formula, symmetry, case, functional, remark, specific surface energy [J/m²]
CoNiAl2, P2_1, "(001) surface plane, 9.1 Å thick", GGA-PBE, doubtful: it includes the strain energy of another functional's geometry, 2.45
AuIn2Sb2, P2/c, "(001) surface plane, 5.7 Å thick", r²SCAN, doubtful: it includes the strain energy of another functional's geometry, 0.27
BaS2, Cmmm, "(100) surface plane, 4.3 Å thick", PBEsol+D3, doubtful: it includes the strain energy of another functional's geometry, 0.65
BaGe5, Imma, "(110) surface, 6.3 Å film", WC, doubtful: it includes the strain energy of another functional's geometry, 0.67
Al4P3As, R3m, "(11-20) surface, 7.9 Å film", PBE+D3(BJ), doubtful: it includes the strain energy of another functional's geometry, 1.06
MnFePtCo, P4mm, "(110) surface plane, 6.1 Å thick", r²SCAN, doubtful: it includes the strain energy of another functional's geometry, 2.06
PtNiSi2, P4mm, "(110) surface plane, 4.6 Å thick", GGA-PBE, doubtful: it includes the strain energy of another functional's geometry, 0.72
clinoenstatite-type MgGeO3, -, "(001) surface plane, 10.3 Å thick", PBE+D3(BJ), doubtful: it includes the strain energy of another functional's geometry, 1.47
FeSi-type RhSi, -, "(001) surface plane, 9.4 Å thick", WC, doubtful: it includes the strain energy of another functional's geometry, 1.65
Fe2PtNi, Pmmm, "(110) surface plane, 4.2 Å thick", EAM (force field), -, 2.13
Pd2Si, P-62m, "(10-10) surface, 16.7 Å film", GGA-PBEsol, doubtful: it includes the strain energy of another functional's geometry, 1.82
ordered NiGe0.5Si0.5, P2_1/m, "(001) surface plane, 5.7 Å thick", PET-OMat-S (machine-learned potential), -, 1.22